[DFT-r2SCAN] BFe₄Hf (space group #191): reflectance (450 nm) = 52 %, reflectance (550 nm) = 58 %, reflectance (633 nm) = 58 %, reflectance (650 nm) = 58 %